Relaxed structures from a DFT study of Ni on Ga's site at the As core of the 90° Shockley partial in GaAs (F-43m)

They can include metastable forms and reference structures, such as a clean host or a free molecule. Learned potentials proposed many of the starting structures, and made any amorphous part.

The defect in the dipole's cell (As288Ga287Ni, charge +1), relaxed in r2SCAN:
576
Lattice="19.6274 -19.6999 0.0151 21.968 19.6999 -0.0305 0 0 16.0337" pbc="T T T"
Ga 22.715 -15.986 0.011
As 15.66 -13.554 0.01
As 22.618 -13.532 0.007
Ga 17.98 -12.721 0.009
As 10.976 -10.273 0.019
As 17.961 -10.258 0.008
Ga 20.281 -9.435 0.005
As 20.326 -6.976 0.005
As 27.217 -6.968 -0.001
Ga 15.7 -6.152 0.001
Ga 29.522 -6.159 0.015
Ga 8.601 -6.131 0.016
Ga 22.646 -6.148 0
As 36.242 -3.813 0
As 8.51 -3.666 0.018
As 15.828 -3.691 -0.001
As 22.775 -3.688 -0.002
As 29.61 -3.702 0.006
Ga 3.814 -2.872 0.012
Ga 18.19 -2.875 0.002
As 18.527 -0.428 0.001
Ga 1.108 0.421 0.01
As 35.414 2.78 -0.003
As 21.138 2.871 -0.005
As 14.348 3.002 -0.005
Ga 23.472 3.708 -0.008
Ga 37.716 3.684 -0.017
Ga 16.64 3.754 -0.003
As 30.586 6.097 0.027
As 16.706 6.188 0.005
As 23.581 6.163 -0.003
Ga 32.923 6.93 -0.005
Ga 19.005 6.991 -0.003
Ga 25.913 6.974 0
As 12.13 9.421 -0.013
As 19.025 9.435 0.002
As 25.948 9.437 -0.002
Ga 14.428 10.217 0.026
Ga 21.323 10.263 -0.006
Ga 28.275 10.254 0.009
As 21.285 12.718 -0.01
As 28.25 12.723 -0.006
Ga 16.695 13.456 -0.004
Ga 23.587 13.541 -0.013
As 23.478 15.999 -0.023
Ga 18.855 16.794 -0.021
As 3.463 -0.416 0.062
Ga 7.895 0.426 0.07
Ga 30.564 3.603 0.056
As 14.403 12.654 0.065
Ga 31.913 -2.879 0.192
Ga 13.897 0.618 0.247
As 32.526 -0.467 0.588
Ga 11.623 0.618 1.334
As 34.742 -0.628 1.782
Ga 12.177 -6.07 1.947
As 12.238 -3.58 1.862
As 28.82 -0.462 1.942
Ga 24.337 0.427 1.929
As 10.961 2.937 1.903
Ga 8.697 7.024 1.95
As 16.968 -16.825 2.005
Ga 19.27 -15.987 2.011
As 19.159 -13.535 2.01
As 26.039 -13.496 1.99
Ga 14.457 -12.758 2.015
Ga 21.463 -12.71 2.008
As 14.462 -10.272 2.009
As 21.436 -10.256 2.006
As 28.306 -10.246 1.99
Ga 30.615 -9.489 2
Ga 9.816 -9.408 2.027
Ga 16.795 -9.441 2.014
Ga 23.738 -9.426 2.006
As 30.609 -7.063 2.004
As 16.841 -6.97 2.019
As 23.773 -6.975 2.004
As 9.829 -6.911 2.015
Ga 19.179 -6.156 2.011
Ga 26.08 -6.161 1.998
As 5.026 -3.674 2.024
As 19.31 -3.694 2.016
As 26.181 -3.707 1.993
Ga 35.118 -3.033 2.016
Ga 21.651 -2.859 1.999
Ga 28.489 -2.913 1.999
Ga 14.676 -2.827 1.983
As 21.974 -0.411 1.982
Ga 17.487 0.425 2.022
Ga 39.262 0.423 1.958
As 4.232 2.877 2
As 17.711 2.876 2.003
As 24.626 2.875 1.99
Ga 34.129 3.547 1.998
Ga 20.021 3.701 2.001
Ga 26.998 3.671 2.001
Ga 6.483 3.768 1.963
Ga 13.208 3.827 1.977
As 27.082 6.14 2.001
As 34.093 6.057 1.992
As 13.264 6.243 2.004
As 20.127 6.154 2.002
Ga 29.434 6.936 2.037
Ga 15.573 6.99 2.01
Ga 22.437 6.986 2.001
As 15.579 9.424 2.024
As 22.473 9.444 2
As 29.459 9.427 2.014
Ga 17.875 10.236 2.009
Ga 24.788 10.268 2
As 17.838 12.679 2.01
As 24.763 12.731 1.995
Ga 20.121 13.522 1.996
Ga 27.081 13.562 2
As 20.012 15.976 1.985
Ga 22.29 16.814 1.979
As 21.966 19.271 1.976
Ga 32.887 -6.259 2.099
Ga 7.346 -2.809 2.061
As 15.181 -0.406 2.064
Ga 4.635 0.432 2.059
As 31.689 2.774 2.12
As 32.851 -3.826 2.215
As 7.025 -0.351 2.2
Ga 31.107 0.363 2.394
As 11.76 -0.369 3.669
Ga 11.174 -2.77 3.918
As 38.096 -0.432 3.923
Ga 27.666 0.407 3.893
Ga 35.711 0.408 3.871
Ga 9.851 3.816 3.935
As 9.841 6.243 3.948
As 20.429 -16.823 4.016
Ga 22.717 -15.985 4.017
As 15.67 -13.548 4.014
As 22.609 -13.538 4.013
Ga 17.989 -12.721 4.014
Ga 24.899 -12.712 4.008
As 10.981 -10.272 4.026
As 17.968 -10.261 4.014
As 24.863 -10.268 4.008
Ga 27.158 -9.467 3.999
Ga 13.302 -9.4 4.006
Ga 20.286 -9.439 4.011
As 20.33 -6.982 4.01
As 27.161 -7.036 4.004
As 13.325 -6.907 3.986
Ga 29.471 -6.318 4.009
Ga 22.644 -6.15 4.006
Ga 15.682 -6.119 4.02
Ga 8.674 -6.023 4.026
As 29.467 -3.906 3.995
As 36.247 -3.776 4.034
As 22.767 -3.695 4.002
As 15.779 -3.648 4.03
As 8.696 -3.508 4.029
Ga 3.79 -2.883 4.018
Ga 18.163 -2.855 4.016
Ga 25.086 -2.87 3.994
As 3.45 -0.426 4.017
As 25.358 -0.418 3.97
Ga 1.121 0.426 3.994
Ga 20.869 0.423 4.014
As 28.148 2.832 4.021
As 14.286 2.884 3.964
As 21.147 2.872 4.003
As 35.409 2.85 3.99
As 7.567 2.996 3.989
Ga 16.584 3.695 4.003
Ga 23.482 3.704 3.996
Ga 37.742 3.692 3.976
As 16.68 6.146 4.012
As 23.593 6.165 4
Ga 32.938 6.931 4.004
Ga 12.134 7.03 4.005
Ga 18.984 6.961 4.006
Ga 25.925 6.987 4.001
As 19.015 9.411 4.008
As 12.126 9.454 4.008
As 25.968 9.458 4
Ga 14.436 10.212 4.031
Ga 21.312 10.25 4.004
Ga 28.3 10.295 4.008
As 21.277 12.705 4
As 28.306 12.782 3.998
Ga 16.694 13.479 4.019
Ga 23.577 13.53 3.996
As 23.462 15.987 3.986
Ga 18.858 16.817 3.982
As 18.51 -0.409 4.064
Ga 14.062 0.419 4.059
Ga 30.576 3.606 4.12
As 30.592 6.095 4.071
As 14.418 12.642 4.063
Ga 31.679 -3.026 4.234
Ga 8.049 0.611 4.265
As 31.162 -0.629 4.745
Ga 10.316 0.612 5.346
As 28.862 -0.613 5.762
As 34.795 -0.481 5.923
Ga 39.256 0.42 5.932
As 10.939 2.932 5.915
As 16.953 -16.827 6.018
Ga 19.261 -15.995 6.021
As 19.153 -13.54 6.023
As 26.037 -13.496 6.025
Ga 14.502 -12.712 6.02
Ga 21.459 -12.719 6.021
As 21.428 -10.264 6.019
As 28.306 -10.25 6.004
As 14.483 -10.241 6.008
Ga 30.609 -9.472 6.03
Ga 9.818 -9.408 6.03
Ga 16.812 -9.428 6.016
Ga 23.73 -9.437 6.011
As 16.855 -6.966 6.011
As 23.758 -6.989 6.014
As 30.606 -7.045 6.036
As 9.83 -6.912 6.029
Ga 19.189 -6.153 6.013
Ga 26.064 -6.195 6.011
Ga 12.175 -6.068 6.01
As 5.004 -3.7 6.015
As 19.318 -3.695 6.01
As 26.134 -3.75 6.01
As 12.23 -3.573 6.005
Ga 28.435 -3.015 5.981
Ga 21.658 -2.864 6.009
Ga 35.086 -2.944 6.014
Ga 7.316 -2.831 6.015
As 21.981 -0.416 6.013
Ga 4.477 0.434 6.044
Ga 24.308 0.439 5.993
As 4.225 2.887 6.01
As 17.692 2.868 6.011
As 24.617 2.884 6.005
Ga 13.229 3.732 5.974
Ga 20.014 3.689 6.005
Ga 26.978 3.698 5.997
Ga 34.233 3.679 6.035
Ga 6.49 3.767 6.019
As 20.123 6.145 6.009
As 34.15 6.144 6.011
As 13.252 6.176 5.994
As 27.074 6.16 6.011
Ga 8.701 7.015 5.968
Ga 15.553 6.971 6.016
Ga 22.436 6.976 6.004
Ga 29.419 6.972 6.043
As 15.572 9.411 6.033
As 22.471 9.435 6.006
As 29.455 9.449 6.02
Ga 17.872 10.219 6.011
Ga 24.787 10.256 6.004
As 17.845 12.662 6.008
As 24.755 12.718 5.999
Ga 20.121 13.527 6.001
Ga 27.072 13.54 5.997
As 20.014 15.984 5.989
Ga 22.294 16.822 5.99
As 21.984 19.282 5.968
Ga 32.903 -6.281 6.086
Ga 14.642 -2.796 6.058
As 6.774 -0.41 6.099
Ga 17.336 0.425 6.069
As 31.905 2.817 6.144
As 32.872 -3.852 6.165
As 14.936 -0.343 6.196
Ga 32.56 0.431 6.441
As 10.191 -0.397 7.672
Ga 10.829 -2.796 7.92
As 25.507 -0.416 7.937
Ga 27.905 0.422 7.897
Ga 35.93 0.385 7.888
Ga 9.866 3.785 7.933
As 20.423 -16.824 8.029
Ga 22.713 -15.988 8.03
As 15.672 -13.538 8.03
As 22.615 -13.534 8.026
Ga 17.99 -12.713 8.03
Ga 24.897 -12.671 8.018
As 10.98 -10.263 8.04
As 17.966 -10.252 8.026
As 24.876 -10.23 8.018
Ga 13.312 -9.427 8.018
Ga 20.285 -9.433 8.024
Ga 27.18 -9.427 8.008
As 20.326 -6.973 8.024
As 27.205 -6.982 8.017
As 13.355 -6.949 7.994
Ga 29.51 -6.189 8.034
Ga 8.602 -6.131 8.034
Ga 15.703 -6.148 8.02
Ga 22.645 -6.148 8.02
As 36.239 -3.802 7.997
As 8.511 -3.665 8.035
As 15.83 -3.688 8.017
As 22.771 -3.689 8.019
As 29.568 -3.735 8.026
Ga 3.815 -2.871 8.03
Ga 18.192 -2.873 8.021
Ga 25.095 -2.857 8.011
As 18.529 -0.427 8.021
As 38.231 -0.442 7.968
Ga 1.104 0.421 8.036
Ga 20.861 0.423 8.006
As 35.437 2.819 8.025
As 7.62 2.893 8.002
As 21.139 2.871 8.012
As 28.182 2.862 7.979
As 14.347 3.002 8.012
Ga 23.473 3.707 8.008
Ga 37.746 3.702 8.009
Ga 16.638 3.755 8.013
As 30.596 6.109 8.041
As 9.834 6.215 7.968
As 16.705 6.189 8.02
As 23.581 6.162 8.013
Ga 32.938 6.944 8.019
Ga 12.134 6.992 7.997
Ga 19.004 6.989 8.013
Ga 25.912 6.976 8.015
As 12.131 9.421 8.007
As 19.025 9.433 8.017
As 25.948 9.438 8.014
Ga 14.431 10.211 8.041
Ga 21.323 10.263 8.01
Ga 28.275 10.254 8.027
As 21.285 12.718 8.006
As 28.25 12.723 8.011
Ga 16.694 13.46 8.004
Ga 23.587 13.542 8.004
As 23.479 16 7.996
Ga 18.856 16.795 7.996
As 3.46 -0.416 8.084
Ga 7.895 0.426 8.085
Ga 30.588 3.626 8.093
As 14.407 12.647 8.079
Ga 31.881 -3.013 8.228
Ga 13.898 0.618 8.264
As 32.435 -0.624 8.722
Ga 11.622 0.618 9.35
As 34.719 -0.632 9.755
As 12.236 -3.58 9.88
As 10.96 2.936 9.92
As 16.966 -16.827 10.038
Ga 19.269 -15.988 10.037
As 19.158 -13.536 10.032
As 26.039 -13.496 10.008
Ga 14.458 -12.759 10.037
Ga 21.462 -12.711 10.028
As 14.462 -10.272 10.029
As 21.436 -10.256 10.026
As 28.306 -10.246 10.009
Ga 30.614 -9.491 10.021
Ga 9.816 -9.41 10.05
Ga 16.795 -9.441 10.033
Ga 23.738 -9.425 10.025
As 30.609 -7.065 10.027
As 16.841 -6.971 10.038
As 23.775 -6.974 10.024
As 9.829 -6.913 10.035
Ga 19.179 -6.156 10.031
Ga 26.081 -6.16 10.019
Ga 12.177 -6.071 9.967
As 5.027 -3.674 10.042
As 19.311 -3.694 10.036
As 26.183 -3.706 10.017
Ga 35.114 -3.049 10.014
Ga 21.652 -2.859 10.022
Ga 28.491 -2.911 10.03
Ga 14.675 -2.827 10.001
As 28.808 -0.46 9.96
As 21.981 -0.411 10.005
Ga 17.486 0.427 10.04
Ga 24.347 0.427 9.958
Ga 39.251 0.421 10.004
As 4.232 2.877 10.018
As 17.71 2.877 10.019
As 24.631 2.874 10.001
Ga 34.136 3.55 10.035
Ga 20.021 3.702 10.018
Ga 27.003 3.671 10.009
Ga 6.483 3.768 9.98
Ga 13.207 3.826 9.994
As 27.082 6.14 10.013
As 34.094 6.057 10.017
As 13.264 6.242 10.021
As 20.126 6.154 10.018
Ga 8.697 7.024 9.968
Ga 15.573 6.988 10.027
Ga 22.437 6.986 10.017
As 15.579 9.422 10.042
As 22.473 9.444 10.016
As 29.46 9.422 10.031
Ga 17.875 10.234 10.021
Ga 24.788 10.268 10.017
As 17.838 12.677 10.018
As 24.763 12.73 10.011
Ga 20.12 13.522 10.012
Ga 27.081 13.561 10.017
As 20.01 15.975 10.002
Ga 22.288 16.814 9.998
As 21.959 19.271 10.005
Ga 32.898 -6.296 10.128
Ga 7.346 -2.809 10.078
As 15.18 -0.406 10.082
Ga 4.636 0.433 10.076
As 31.689 2.798 10.149
Ga 29.435 6.93 10.06
As 7.027 -0.352 10.216
As 32.864 -3.869 10.252
Ga 31.057 0.419 10.45
As 11.757 -0.369 11.687
Ga 11.172 -2.771 11.936
Ga 35.606 0.346 11.949
Ga 27.697 0.408 11.942
As 20.433 -16.822 12.036
Ga 22.72 -15.982 12.035
As 15.653 -13.57 12.036
As 22.614 -13.534 12.032
Ga 17.976 -12.732 12.035
Ga 24.904 -12.704 12.026
As 10.977 -10.286 12.047
As 17.962 -10.27 12.032
As 24.871 -10.258 12.026
Ga 13.296 -9.41 12.027
Ga 20.282 -9.444 12.031
Ga 27.168 -9.449 12.017
As 20.329 -6.985 12.029
As 27.181 -7.012 12.023
As 13.323 -6.914 12.005
Ga 29.492 -6.277 12.03
Ga 22.645 -6.15 12.027
Ga 15.678 -6.123 12.039
Ga 8.673 -6.024 12.044
As 29.515 -3.852 12.022
As 36.249 -3.791 12.036
As 15.777 -3.652 12.048
As 22.772 -3.695 12.023
As 8.695 -3.51 12.046
Ga 3.79 -2.884 12.035
Ga 18.161 -2.856 12.034
Ga 25.093 -2.869 12.021
As 3.452 -0.426 12.035
As 25.381 -0.42 11.998
As 38.046 -0.444 11.951
Ga 1.124 0.425 12.014
Ga 20.869 0.423 12.033
As 28.135 2.839 12.031
As 35.377 2.801 12.028
As 14.286 2.884 11.981
As 21.148 2.872 12.018
As 7.569 2.995 12.006
Ga 16.585 3.696 12.021
Ga 23.484 3.703 12.01
Ga 37.713 3.667 12.005
Ga 9.853 3.816 11.952
As 16.68 6.146 12.03
As 9.841 6.243 11.965
As 23.593 6.164 12.015
Ga 32.925 6.912 12.034
Ga 12.134 7.028 12.023
Ga 18.984 6.963 12.022
Ga 25.925 6.985 12.017
As 19.013 9.413 12.023
As 12.126 9.452 12.027
As 25.968 9.456 12.016
Ga 21.312 10.249 12.02
Ga 28.3 10.292 12.025
As 21.276 12.704 12.016
As 28.306 12.779 12.015
Ga 16.696 13.47 12.028
Ga 23.576 13.529 12.012
As 23.461 15.985 12.004
Ga 18.854 16.814 12
As 18.509 -0.409 12.082
Ga 14.06 0.42 12.076
As 30.583 6.076 12.089
Ga 14.438 10.202 12.055
As 14.423 12.628 12.095
Ga 30.561 3.579 12.195
Ga 31.736 -2.959 12.261
Ga 8.05 0.611 12.279
As 31.375 -0.497 12.758
Ga 10.32 0.613 13.369
As 28.988 -0.552 13.785
Ga 39.241 0.409 13.946
As 10.94 2.933 13.932
As 16.948 -16.837 14.036
Ga 19.256 -15.997 14.037
As 19.151 -13.543 14.04
As 26.039 -13.495 14.042
Ga 14.457 -12.762 14.039
Ga 21.458 -12.717 14.037
As 14.463 -10.277 14.025
As 21.432 -10.261 14.036
As 28.307 -10.246 14.021
Ga 30.608 -9.468 14.046
Ga 9.816 -9.412 14.047
Ga 16.795 -9.449 14.033
Ga 23.735 -9.428 14.028
As 16.846 -6.981 14.028
As 23.772 -6.978 14.03
As 9.829 -6.915 14.045
Ga 19.182 -6.161 14.03
Ga 26.081 -6.17 14.029
Ga 12.173 -6.07 14.026
As 5.004 -3.701 14.031
As 19.315 -3.701 14.026
As 26.175 -3.722 14.027
As 12.228 -3.575 14.022
Ga 35.113 -2.978 14.034
Ga 21.655 -2.866 14.026
Ga 28.482 -2.949 14.006
Ga 7.316 -2.833 14.032
As 34.636 -0.582 13.976
As 21.982 -0.418 14.03
Ga 24.313 0.436 14.013
As 4.229 2.888 14.026
As 17.694 2.868 14.028
As 24.611 2.882 14.022
Ga 13.231 3.732 13.991
Ga 20.015 3.69 14.021
Ga 26.969 3.696 14.015
Ga 6.493 3.769 14.036
As 20.123 6.147 14.025
As 34.1 6.053 14.032
As 13.254 6.175 14.012
As 27.072 6.159 14.028
Ga 8.703 7.018 13.985
Ga 15.555 6.969 14.036
Ga 22.436 6.976 14.02
As 22.47 9.435 14.023
As 29.453 9.445 14.037
Ga 17.872 10.221 14.028
Ga 24.787 10.254 14.021
As 17.842 12.663 14.027
As 24.755 12.716 14.015
Ga 20.12 13.524 14.018
Ga 27.071 13.539 14.013
As 20.011 15.98 14.006
Ga 22.29 16.821 14.006
As 21.977 19.281 13.98
As 30.605 -7.039 14.054
Ga 32.898 -6.274 14.107
Ga 14.64 -2.797 14.074
As 6.779 -0.411 14.116
Ga 4.482 0.436 14.058
Ga 17.334 0.425 14.085
Ga 34.114 3.538 14.061
Ga 29.419 6.966 14.062
As 15.573 9.408 14.056
As 32.877 -3.845 14.194
As 14.934 -0.343 14.213
As 31.763 2.602 14.184
Ni 32.588 0.422 14.426
As 10.189 -0.398 15.692
Ga 10.829 -2.797 15.937
Ga 35.876 0.335 15.889
Ga 27.929 0.423 15.903
As 20.427 -16.824 16.041
Ga 24.9 -12.667 16.034
As 24.881 -10.224 16.034
Ga 13.306 -9.435 16.031
Ga 27.186 -9.415 16.024
As 13.352 -6.955 16.009
Ga 25.1 -2.853 16.021
As 25.519 -0.414 15.954
As 38.209 -0.449 15.969
Ga 20.856 0.423 16.017
As 7.621 2.894 16.019
As 28.158 2.865 16.007
Ga 9.867 3.785 15.95
As 9.835 6.215 15.983
Ga 12.135 6.993 16.013
